With DFT (PBEsol), we obtain for substitutional lutetium on the platinum site (LuPt) in A15 PtTi3 (1 out of 8) a substitutional energy of 4.3 eV. With DFT-LDA, we obtain for substitutional indium on the tin site (InSn) in Cd3MgO8Sn2 [Imm2, orthorhombic] (1 out of 4) (remark: doubtful: it includes the strain energy of another functional's geometry) a substitutional energy of 1.5 eV. With r2SCAN+D3(BJ), we obtain for Br substituting for S (site 3 of 3) in In2Sb2S3Te3 [R3m] (1 in 12) a substitutional energy of 0.1 eV. Calculations on substitutional selenium on the gallium site (SeGa) in GaInO4Zn [R3m, rhombohedral] (1 out of 4) with PET-OMat-S (machine-learned potential) yield a substitutional energy of 5.2 eV. With r2SCAN+SOC, we obtain for substitutional niobium on the tantalum site (NbTa) in C2N2TaTi3 [R-3m, rhombohedral] (1 out of 4) a substitutional energy of 0.2 eV. Calculations on substitutional aluminum on the zinc site (AlZn) in AuBaSiZn2 [I4mm, tetragonal] (1 out of 10) with DFT (PBEsol) yield a substitutional energy of -0.3 eV. With DFT-LDA, we obtain for substitutional magnesium on the copper site (MgCu) in stannite-type Cu2GeTe4Zn (1 out of 8) (remark: doubtful: it includes the strain energy of another functional's geometry) a substitutional energy of -0.9 eV. With HSE06 hybrid DFT, we obtain for substitutional germanium on the lead site (GePb) (14-fold site) in Li8Pb3 [C2/m, monoclinic] (1 out of 9) a substitutional energy of 0.2 eV. Calculations on C substituting for O (3-fold site) in PdAgO3 [Cmmm] (1 in 18) with DFT-LDA (remark: doubtful: it includes the strain energy of another functional's geometry) yield a substitutional energy of 4.1 eV. With HSE06+D3(BJ), we obtain for substitutional boron on the germanium site (BGe) (next to 2 S and 4 Se) in Ge2SSe7Sn2 [Pm, monoclinic] (1 out of 4) a substitutional energy of 1.4 eV. With DFT (PBEsol), we obtain for substitutional phosphorus on the selenium site (PSe) (next to 3 In) in In4Se8Sn [R3m, rhombohedral] (1 out of 16) a substitutional energy of 2.2 eV. Calculations on substitutional aluminum on the nickel site (AlNi) (next to 3 Cr and 9 Ni) in CrNi5 [P-62m, hexagonal] (1 out of 30) with SevenNet-l3i5 (machine-learned potential) yield a substitutional energy of -0.8 eV.